Computed values

formula, symmetry, theory, Vzz at the Nb nucleus [×10²¹ V/m²], niobium electric field gradient (EFG) asymmetry parameter, abs(CQ) for Nb [MHz], highest nuclear quadrupole resonance frequency of niobium [MHz], Vzz at the Co nucleus [×10²¹ V/m²], cobalt electric field gradient (EFG) asymmetry parameter
Nb2CoAu, P4/mmm, DFT (r2SCAN), -2.27, 0.00, 17.6, 2.93, -2.25, 0.00